First-principles data

r2SCAN+rVV10 predicts that P2/c GdTaO4(11-1) deposited on I4/mcm SrS2(100) has a work of separation of 1.25 J/m², a shortest distance across of 2.43 Å and an interface dipole of -0.0401 eV.

r2SCAN+rVV10 predicts that Fm-3m Au(100) deposited on Fm-3m LiI(100), coincidence cell 2 (remark: this method failed a lab check: work of separation) has a work of separation of 0.570 J/m².

r2SCAN+rVV10 gives P4/nmm SnO(001) deposited on Cmc21 Bi2GeO5(100) a work of separation of 0.483 J/m², a shortest distance across of 3.00 Å and an interface dipole of -0.555 eV.

r2SCAN+rVV10 predicts that rock salt-structured LiCl(001) with a Ru(0001) overlayer (remark: this method failed a lab check: a work of adhesion's change between two substrates) has a work of separation of 0.520 J/m², a work of adhesion (at most twice the metal's surface energy) of 0.517 J/m² and a contact angle of 147 degrees.

r2SCAN+rVV10 with HSE06 band edges gives the I4/m CsAgO(110)/P21/m V2O5(001) interface a valence offset (film less substrate) of 1.76 eV and a conduction offset (film less substrate) of 1.66 eV.

r2SCAN+rVV10 predicts that R-3m RbLaO2(10-14) deposited on P-3m1 La2O3(01-11) has a work of separation of 0.834 J/m², a shortest distance across of 2.39 Å and an interface dipole of -1.62 eV.

r2SCAN+rVV10 gives R-3m YOF(0001) deposited on P-6m2 GaSe(0001) a work of separation of 0.364 J/m², a shortest distance across of 3.27 Å and an interface dipole of 0.251 eV.

r2SCAN+rVV10 gives Pm-3m MgPd(100) deposited on Pnma ThS2(001), coincidence cell 4 (remark: this method failed a lab check: work of separation) a work of separation of 1.62 J/m².

r2SCAN+rVV10 predicts that Pmc21 ScAlN2(100) [wurtzite (11-20)] on Pmn21 AgCu2PS4(110) has a work of separation of 1.14 J/m², a shortest distance across of 1.84 Å and an interface dipole of -1.59 eV.

r2SCAN+rVV10 with HSE06 band edges gives the P3121 BaZnO2(10-12)/Fd-3m Ge(110) interface, coincidence cell 2 a valence offset (film less substrate) of -3.24 eV and a conduction offset (film less substrate) of 0.0690 eV.

r2SCAN+rVV10 with HSE06 band edges predicts that the R-3m AgScO2(01-12)/P42/mnm SnO2(100) interface, coincidence cell 3 has a valence offset (film less substrate) of 1.34 eV and a conduction offset (film less substrate) of 2.01 eV.

r2SCAN+rVV10 gives Fm-3m Au(111) deposited on I4/mcm Ta2Si(101), coincidence cell 3 a work of separation of 3.25 J/m², a shortest distance across of 2.42 Å and a contact potential of 1.26 eV.